DFT results

compound & symmetry & method & energy of formation [eV/atom] \\
\hline
Ta2GaB & P63/mmc & r2SCAN & -0.55 \\